DFT results

| crystal | case | theory | remark | result |
|---|---|---|---|---|
| clean (110) surface of tungsten | reaction HfCp(NMe2)3 → C11H22HfN3* + H* (by C-H scission; HfCp(NMe2)3 = (cyclopentadienyl)tris(dimethylamido)hafnium) at a full inhibitor layer of butyl(dimethylamino)dimethylsilane (bound by SiMe2(nBu)(NMe2) → SiC8H20N* + ½ H2; 2.0 per nm²), less one molecule per cell,, supercell area of 1.48 nm² | optB88-vdW//r2SCAN+rVV10 | not checked against measurements; the top may be a constrained point on the way into the layer | transition-state energy referenced to the reactants at infinite separation -0.95 eV; inhibitor-induced shift in transition-state energy (inhibited minus uninhibited surface, each at its best site) 1.57 eV |
| non-crystalline Al2O3 with 7.2 surface OH groups per square nanometer | reaction O-H* + Hf(MeCp)2Me(OMe) → O-Hf(MeCp)2(OMe)* + CH4 (Hf(MeCp)2Me(OMe) = methoxo(methyl)bis(methylcyclopentadienyl)hafnium), supercell area of 2.22 nm² | r2SCAN+rVV10 | this method missed its lab check on barriers; one patch of a glass that a learned potential made; the slab has a lower form | transition-state energy referenced to the reactants at infinite separation -0.78 eV |
| NH2/NH-terminated amorphous Si3N4 (4.3 NH2/nm², 4.3 NH/nm²) | reaction [C2F3O2]* + HfCl4 → Cl* + [C2F3O2]HfCl3 at a full inhibitor layer of CF3COOH (bound by CF3COOH + NH2* → C2O2F3* + NH3; 3.4 per nm²), less one molecule per cell,, supercell area of 1.16 nm² | optB88-vdW//r2SCAN+rVV10 | not checked against measurements; its edge-sharing tetrahedra may be unusually reactive; one patch of a glass that a learned potential made; the slab has a lower form | transition-state energy referenced to the reactants at infinite separation 0.83 eV; activation barrier from the adsorbed state 1.87 eV; energy of the adsorbed products relative to the separated reactants 0.00 eV; energy of the separated products relative to the separated reactants 0.44 eV |
| amorphous TiO2 | reaction Ti-O + H2 → Ti-H + H-O of one molecule with one Ti-O bond, at one 2.22 Å bond picked as typical, with the attacked Ti bonded to 6 O, and the leaving O to 4 Ti at angles of 101°, 109° and 141° to the bond | r2SCAN+rVV10 | barely checked against measurements; a learned potential made the glass; other bonds change too; probably about 0.2 eV too low, to judge by coupled cluster on molecules; the search is unsure in glasses with a metal; reducing the cations instead may be far more favourable; includes a lasting rearrangement of the glass | energy of the activated complex relative to the free gas and the bare glass 2.01 eV |